{"compound": "otherwise H-terminated Si(001)-(2×1)", "system": "reaction Si2H6(g) → SiH3* + SiH3* (dissociative adsorption; SiH3 goes to the P atom and SiH3 to the Si atom) at the two atoms of one dimer (bare Si and bare P), 2.36 nm² cell", "method": "RPBE//r²SCAN+rVV10", "remark": "r2SCAN+rVV10 missed its lab check on barriers", "forward reaction barrier from the adsorbed state [eV]": 0.38, "relative energy of the transition state (zero = separated reactants) [eV]": 0.74, "energy barrier of the reverse step [eV]": 0.82, "overall energy barrier (largest rise from any state to a later one) [eV]": 0.74}
{"compound": "amorphous phase of In-Ga-Zn-O with 1:3:6 cation stoichiometry", "system": "O atom (bonded to 1 Ga and 3 Zn at 1.92 to 2.28 Å), defect-free, quenched sample 2", "method": "r²SCAN with semicore states", "remark": "such values missed their lab check; a learned potential made the glass; the sign means little, as η is near 1", "¹⁷O quadrupolar coupling constant C_Q [MHz]": 3.61}
{"compound": "diamond cubic elemental silicon", "system": "substitutional Te dopant paired with the vacancy, in the lowest form on its migration path", "method": "HSE06 hybrid DFT", "remark": "the same calculation in r2SCAN missed its lab check", "defect relaxation volume for q = 0 [Å^3]": -4.0}
{"compound": "AlSb", "space_group": "F-43m", "method": "HSE06 (partly with r²SCAN force constants) + Boltzmann transport (3- and 4-phonon and isotope scattering)", "remark": "only informally compared with measurements", "lattice thermal conductivity at room temperature with a boundary scattering length of 20 nm [W/m-K]": 6.60, "lattice thermal conductivity at room temperature with a boundary scattering length of 100 nm [W/m-K]": 18.9, "lattice thermal conductivity at room temperature with a boundary scattering length of 1000 nm [W/m-K]": 46.1}
{"compound": "gas-phase reaction Al(EtCp)I2 → Al(EtCp)I + I", "method": "a collision-limit estimate on ωB97M(2)//PBE0-D3(BJ) with Lindemann falloff", "remark": "not checked against measurements", "upper-limit log10 k (k in s⁻¹) at 300 °C with 100 Pa of N2 as bath gas": -11.8}
{"compound": "aqueous cleavage of the Si-O bond of Si(OH)-O at a corner of the cage Si4O6, whose other corners bear H (a cluster model of SiO2) by F⁻", "system": "3 further explicit waters, etchant at 1 mol/L, associative path", "method": "ωB97M-V/C-PCM//B3LYP-D4", "remark": "this method missed its lab check; the change with temperature is unreliable", "base-10 logarithm of the per-bond Eyring rate in s⁻¹ at 80 °C and an etchant concentration of 1 mol L⁻¹": 6.7}
{"compound": "amorphous phase of In-Ga-Zn-O with 5:1:6 cation stoichiometry", "system": "Zn atom (bonded to 4 O; 3.55 Å from the defect) at interstitial H (charge -1; as a hydroxyl; nearest metals Zn at 2.4 Å, Zn at 2.5 Å, In at 2.6 Å, In at 2.6 Å and In at 3.1 Å)", "method": "r2SCAN meta-GGA", "remark": "not checked against measurements; a learned potential made the glass; it may ionize in a larger cell; metals trap two of the electrons, and in HSE06 such forms are almost never as stable as charge +1; includes a lasting rearrangement of the glass; without the cell's charged background, about 0.2 eV higher per unit of positive charge; with the core hole its sign may differ", "initial-state Zn 1s core-level binding energy shift relative to the Zn average in the defect-free film [eV]": -0.17, "initial-state zinc 1s core-electron binding energy minus that of the same atom without the defect [eV]": -0.05}
{"compound": "Al(111) with its terrace covered by 8.2 H per nm²", "system": "etch step *AlH + *H → AlH2(g) (the Al is an adatom, and takes H from the terrace), 1.10 nm² cell", "method": "transition-state theory on r²SCAN+rVV10", "remark": "not checked against measurements; the products lie above the transition state", "log10(k [s⁻¹]) of the activated step at 25 °C": 9.2, "log10(k [s⁻¹]) of the activated step at 250 °C": 11.0, "log10(k [s⁻¹]) of the activated step at 600 °C": 12.1}
{"compound": "wurtzite ZnO(0001) capacitor with short-circuited Pd(111) electrodes", "system": "8 cation planes thick, fcc Pd strained to fit the film, abrupt single-domain model, at the interface that the polarization points toward", "method": "r²SCAN+rVV10", "remark": "not checked against measurements", "interlayer spacing between the last cation layer of the film and the first electrode layer [Å]": 2.27, "buckling of the first electrode layer [Å]": 0.09, "Bader charge summed over the near half of the electrode, per interface area [e/nm²]": -1.96, "average Bader charge of the film's outermost O atoms [e]": -1.23, "signed distance from the film's outermost cation plane to its outermost oxygen atom (outward positive) [Å]": -0.69}
{"compound": "Ir(CH3C(O)CC(CH3)O)(CO)2 adsorbed on Ir(111) precovered with 5.6 CO per nm²", "system": "1.61 nm² cell", "method": "r²SCAN+rVV10//rev-vdW-DF2", "remark": "the same calculation in rev-vdW-DF2 missed its lab check on clean surfaces", "formation energy taking Ir(s), CH4(g), H2O(g) and H2(g) as the reference states [eV]": 8.39, "weakening of adsorption relative to the clean surface (positive if weaker) [eV]": 0.65}
{"compound": "step H2* + O* → OH* + H* on Ru(10-15) with a preadsorbed O coverage of 8.9 nm⁻²", "system": "1.35 nm² cell", "method": "harmonic transition-state theory on rev-vdW-DF2", "remark": "this method missed its lab check on clean surfaces' barriers; the layer rearranges into a higher form than its reference, and a lower one may exist; the search may have missed a lower arrangement of the layer", "log10 k_fwd (s⁻¹ per site, unit coverages) at 200 °C": 8.9, "log10 k_fwd (s⁻¹ per site, unit coverages) at 300 °C": 9.5, "log10 k_fwd (s⁻¹ per site, unit coverages) at 400 °C": 9.9, "common logarithm of the rate constant of the back reaction in s⁻¹ per site, at 300 °C and unit coverages": 3.0}
{"compound": "elementary step WBr5* + * → WBr4* + Br* on W(110)", "method": "RPBE//rev-vdW-DF2", "remark": "this method puts whole depositions too far uphill", "reaction energy relative to isolated adsorbed species, without coadsorbate interactions [eV]": -1.01}
{"compound": "the gas-phase dissociative ionization e⁻ + Ir(iPr-amd)(CO)2 → Ir(iPr-amd)(CO) + CO⁺ + 2 e⁻", "system": "iPr-amd: N,N'-diisopropylacetamidinato", "method": "PBE0-D3(BJ)//ωB97X-D3(BJ)", "remark": "not checked against measurements", "thermochemical onset at 0 K [eV]": 17.01}
{"compound": "hexagonal Ru1 Sb3 Zr5", "space_group": "P63/mcm, no. 193", "system": "r2SCAN structure", "method": "LAK", "Fermi velocity averaged over the Fermi surface [×10⁵ m/s]": 2.57}
{"compound": "isolated neutral Cl–Rh atom pair", "system": "lowest electronic state found, relative to the separate atoms", "method": "scalar-relativistic CCSD(T)", "remark": "not checked against measurements", "interaction energy at a separation of 0.7 Å [eV]": 481.9, "interaction energy at a separation of 0.8 Å [eV]": 290.9, "interaction energy at a separation of 0.9 Å [eV]": 173.0, "interaction energy at a separation of 1 Å [eV]": 104.6, "interaction energy at a separation of 1.1 Å [eV]": 64.10, "interaction energy at a separation of 1.2 Å [eV]": 39.25}
{"compound": "gaseous Ti(OMe)2", "system": "name: dimethoxotitanium", "method": "PBE0-D3(BJ)//ωB97X-D3(BJ)", "remark": "not checked against measurements", "vertical ionization potential [eV]": 6.55, "adiabatic ionization energy [eV]": 6.38, "vertical electron affinity [eV]": 0.33, "electron affinity E(optimized neutral) − E(optimized anion) [eV]": 0.39, "VDE (anion) [eV]": 0.38}
{"compound": "HCl adsorbed on bare bixbyite-structured In2O3(111)", "system": "coverage 0.56 per nm², intact", "method": "HSE06-D3//r²SCAN+rVV10", "remark": "not checked against measurements; at best metastable, as a reacted form is lower in r2SCAN+rVV10", "E_ads (negative for stable adsorption) [eV]": -0.37}
{"compound": "the reaction BOC(CH3)(CHC(CH3)(O))* → acac* + B* on Mo(110)", "system": "acac: acetylacetonate", "method": "harmonic transition-state theory on r²SCAN+rVV10//rev-vdW-DF2", "remark": "the same calculation in rev-vdW-DF2 missed its lab check on barriers", "log10 k_fwd (s⁻¹) at 200 °C": 2.0, "log10 k_fwd (s⁻¹) at 300 °C": 3.8, "log10 k_fwd (s⁻¹) at 400 °C": 5.0, "common logarithm of the rate constant of the back reaction in s⁻¹ per site, at 300 °C and unit coverages": 0.5}
{"compound": "B(CH3)3 + SiH2Cl2 → BCl(CH3)2 + SiH2ClCH3 ligand-exchange transition state in the gas phase", "system": "singlet path", "method": "ωB97X-D3(BJ)", "length of the forming Si–C bond [Å]": 2.25, "Mayer bond order (MBO) of the Si–C bond being formed": 0.43}
{"compound": "O vacancy with 2 N in place of 2 O beside it near the interface of amorphous HfO2 on amorphous InGaZn4O7", "system": "0.2 Å into the amorphous HfO2 from interface 1", "method": "r2SCAN meta-GGA", "remark": "one site in one model; a metastable level in HSE06; the glass itself may hold the carrier; the defect moves or rebonds away from this site; the same calculation in HSE06 missed its lab check", "+2/+1 CTL referenced to the VBM of amorphous InGaZn4O7 [eV]": 1.22}
{"compound": "2H-WS2", "space_group": "P63/mmc", "system": "C on S's site", "method": "DD-RSH-CAM", "emission linewidth at room temperature for electron capture by the 0 charge state [eV]": 0.18}
{"compound": "gas-phase reaction Y(OMe)3 + H2O → Y(OH)(OMe)2 + MeOH", "method": "transition-state theory on ωB97M(2)//PBE0-D3(BJ)", "remark": "not checked against measurements; the saddle lies below the separated products; the reactants first form a complex; the barrier from the reactants' complex may be much higher; at the collision or kT/h limit", "log10(k_obs/s⁻¹) under pseudo-first-order conditions, 100 Pa co-reactant, 400 °C": 6.9}
{"compound": "polar orthorhombic HfO2 (space group 29) with cation-site Ca at 6.25% and compensating O vacancies on 3.12% of the O sublattice", "system": "(111) film at +2% biaxial strain, one quasi-random Hf30Ca2O62 cell, single domain, axis 1 the long one and 3 along the polarization as counted from fluorite", "method": "DFT (PBEsol)", "remark": "not checked against measurements", "C11 [GPa]": 275, "C22 [GPa]": 349, "C33 [GPa]": 358, "C23 [GPa]": 113, "C13 [GPa]": 84, "C12 [GPa]": 108}
{"compound": "isolated neutral C–S atom pair", "system": "lowest electronic state found, the interaction energy over the bare nuclei's repulsion", "method": "scalar-relativistic r²SCAN", "remark": "not checked against measurements", "screening function at r = 0.35 Å": 0.178, "screening function at r = 0.4 Å": 0.144, "screening function at r = 0.45 Å": 0.118, "screening function at r = 0.5 Å": 0.0985, "screening function at r = 0.6 Å": 0.0712, "screening function at r = 0.7 Å": 0.0534}
{"compound": "a-GaZnO (Ga:Zn = 5:1)", "system": "Ga atom (neighbours O at 1.81, 1.82 and 1.87 Å; nearest metal Ga at 2.80 Å; 1.83 Å from the defect) with the most spin in its sphere at an O vacancy holding one H (charge 0; as H on metal; the missing O was bonded to 2 Ga and 1 Zn; nearest metals Ga at 1.7 Å, Ga at 1.8 Å, Zn at 2.4 Å, Ga at 2.9 Å and Ga at 3.1 Å)", "method": "LAK on r²SCAN geometries", "remark": "a learned potential made the glass; this form is never the stable one in HSE06", "l = 0 component of the spin population in the atom's PAW augmentation sphere [electrons]": 0.061, "p-projected spin density integrated over the atomic PAW sphere [electrons]": 0.102, "net spin of d character in the atom's projector augmented-wave sphere [electrons]": 0.013}
{"compound": "(Zn, W)-codoped w-GaN with Zn on 6.25% and W on 2.08% of cation sites", "system": "stress-free, one quasi-random Ga44Zn3WN48 cell, single domain", "method": "HSE06 hybrid DFT", "remark": "not checked against measurements", "C11 [GPa]": 351, "C12 [GPa]": 131, "C13 [GPa]": 96, "C33 [GPa]": 370, "C44 [GPa]": 94}
{"compound": "zinc-blende GaAs", "space_group": "F-43m", "system": "Ti migration by the interstitial mechanism, path: the lowest for long-range travel, charge +2", "method": "r2SCAN meta-GGA", "remark": "this method missed its lab check", "activation energy for migration under hydrostatic strain, volume change -1.5% [eV]": 1.396, "activation energy for migration under hydrostatic strain, volume change +1.5% [eV]": 1.253, "Em at -2% biaxial (001) in-plane strain, most favourable orientation [eV]": 1.426, "Em at +2% biaxial (001) in-plane strain, most favourable orientation [eV]": 1.187, "migration energy at -1% strain under uniaxial stress along [110], most favorable orientation [eV]": 1.339, "migration energy at +1% strain under uniaxial stress along [110], most favorable orientation [eV]": 1.283}
{"compound": "amorphous InGaZnO4 of low density (4.75 g/cm³)", "system": "Zn atom (bonded to 4 O; 3.42 Å from the defect) at interstitial H (charge +1; as a hydroxyl; nearest metals Ga at 2.6 Å, In at 2.8 Å, Ga at 2.9 Å, Zn at 3.0 Å and Zn at 3.4 Å)", "method": "r2SCAN meta-GGA", "remark": "not checked against measurements; a learned potential made the glass; without the cell's charged background, about 0.2 eV higher per unit of positive charge; with the core hole its sign may differ", "initial-state Zn 1s core-level binding energy shift relative to the Zn average in the defect-free film [eV]": -0.42, "initial-state zinc 1s core-electron binding energy minus that of the same atom without the defect [eV]": 0.19}
{"compound": "adsorbed RuI on Al-terminated RuAl(100)", "method": "RPBE//rev-vdW-DF2", "remark": "the same calculation in rev-vdW-DF2 missed its lab check", "formation energy E_f with respect to solid ruthenium and gaseous HI and H2 [eV]": -0.96}
{"compound": "O3 on the pristine trigonal α-quartz SiO2 (0001) surface closed by siloxane bridges", "system": "coverage 0.70 per nm², intact", "method": "r²SCAN+rVV10", "net charge of the adsorbed species by Bader partitioning [e]": -0.01, "VL shift upon adsorption [eV]": 0.01}
{"compound": "amorphous phase of In-Ga-Zn-O with 1:1:4 cation stoichiometry", "system": "Ga atom (with a share of the trapped electrons; neighbours O at 1.84, 1.86 and 1.90 Å; nearest metal Zn at 2.51 Å; 1.63 Å from the defect) at an O vacancy (charge 0; the missing O was bonded to 1 Ga and 2 Zn; nearest metals Zn at 1.5 Å, Ga at 1.6 Å, Zn at 1.8 Å, Zn at 3.4 Å and In at 3.6 Å)", "method": "r2SCAN meta-GGA", "remark": "a learned potential made the glass", "change in atomic-sphere s occupancy Δns (same atom, with the defect minus without)": 0.07}
{"compound": "amorphous In-Ga-Zn oxide (In:Ga:Zn = 2:1:1)", "system": "O atom (bonded to 2 In and 1 Ga at 1.86 to 2.15 Å), defect-free, quenched sample 4", "method": "LAK on r²SCAN geometries", "remark": "such values missed their lab check; a learned potential made the glass", "¹⁷O quadrupolar coupling constant C_Q [MHz]": 4.80}